AuCu3In2 (space group Amm2, no. 38) by PBEsol -> bulk resistivity at room temperature 8.1 μΩ-cm
BaAg2GeSSe3 (space group P1), +2% uniaxial strain along [100], other dimensions held by HSE06 -> calculated E_gap 1.23 eV
ThCr2Si2-type BaNi2As2 by SevenNet-l3i5 (machine-learned potential) -> average volume per atom 20.3 Å^3/atom
PdAl2F6 (space group Fm-3m, no. 225) by SevenNet-l3i5 (machine-learned potential) -> formation energy -1.38 eV per atom
NaLuBi2O6 (space group R3, no. 146) by r²SCAN+D3(BJ)-ATM -> calculated Eg^dir 1.156 eV
InGa6P7 (space group R3m, no. 160) by MACE-MPA-0 (machine-learned potential) (remark: without LO-TO splitting) -> maximum zone-center phonon frequency (no LO-TO splitting) 365 cm^-1
CaIrAl4Si2 (space group P4/mmm, no. 123) by PET-OMAD-S (machine-learned potential) -> shear modulus (VRH average) 49.21 GPa, modulus of elasticity (Hill average) 124.8 GPa, elastic modulus C11 150.6 GPa, elastic modulus C12 51.87 GPa, elastic modulus C13 59.73 GPa, elastic modulus C33 163.9 GPa
RbSbO2 (space group C2/c, no. 15) by r²SCAN -> average electronic part of the relative permittivity 3.390, long-wavelength index of refraction (isotropic average) 1.841
LiTlS (space group P3m1), +3.38% shear strain between [0001] and [1-100] by r²SCAN+D4 (remark: without LO-TO splitting) -> maximum zone-center phonon frequency (no LO-TO splitting) 382 cm^-1
AgHg2AlSe3S (space group Cm, no. 8) by LDA -> average volume per atom 24.9 Å^3/atom
Rb2SeBr4 (space group I4/mmm), +2% biaxial strain in the (110) plane, other dimensions held by PBEsol -> minimum optical phonon frequency ω_min at the Γ point (imaginary modes negative) 27.63 cm^-1, average electronic part of the relative permittivity 3.324, long-wavelength index of refraction (isotropic average) 1.823
CaCu2In (space group Fm-3m, no. 225) by r²SCAN -> volumetric mass density 6.375 g/cc, mean nearest-neighbor separation 2.879 angstrom, lattice constant a 6.648 angstrom, average distance from the Cu site to its 8 nearest neighbors 2.879 angstrom
GeTiO4 (space group Pmc21) by HSE06 (remark: doubtful: it relaxed to a cell whose proportions differ from the given one's by over 8%) -> calculated E_gap 4.42 eV
Ni4SnSiO8 (space group F-43m) by SevenNet-l3i5 (machine-learned potential) -> minimum optical phonon frequency ω_min at the Γ point (imaginary modes negative) 121.2 cm^-1
Hg2SnGeAs2P2 (space group C2) by r²SCAN -> average volume per atom 25.4 Å^3/atom
CrPt2Pd (space group P4/mmm, no. 123) by PBEsol -> isotropic aggregate VP 4.884 km/s, transverse elastic wave velocity in the polycrystal 2.557 km/s, Debye temperature (elastic) 351.0 K
BaNiSn3 (space group I4mm, no. 107) by HSE06 -> electronic density of states near the Fermi level (within about 0.2 eV) 0.311 states/eV per atom
Ta2MoPd (space group P4/mmm) by PBEsol (remark: without LO-TO splitting) -> maximum zone-center phonon frequency (no LO-TO splitting) 239 cm^-1
In3GaNSb3 (space group Pm, no. 6) by PBEsol -> minimum optical phonon frequency ω_min at the Γ point (imaginary modes negative) 19.10 cm^-1
Rb2CaMgF6 (space group Fm-3m, no. 225), at 3 GPa by r²SCAN -> average volume per atom 14.6 Å^3/atom
SrPtGe3 (space group I4mm, no. 107) by PBEsol -> minimum optical phonon frequency ω_min at the Γ point (imaginary modes negative) 90.09 cm^-1
Sr2ZnCdO2Te2 (space group Cm, no. 8) by MACE-MPA-0+D3(BJ) (machine-learned potential) -> transverse elastic wave velocity in the polycrystal 2.020 km/s, Debye temperature (elastic) 231.4 K
Ba3PtN (space group Pm-3m, no. 221) by PET-OMAD-S (machine-learned potential) -> average volume per atom 30.1 Å^3/atom
InAl3N3As (space group Pm, no. 6), at 8 GPa by PET-OMAD-S (machine-learned potential) (remark: without LO-TO splitting) -> maximum zone-center phonon frequency (no LO-TO splitting) 757 cm^-1